When CsZnP in P63/mmc (anion: P) is calculated with DFT (r2SCAN), the energy of hydrolysis to PH3 is -0.68 eV per H₂O.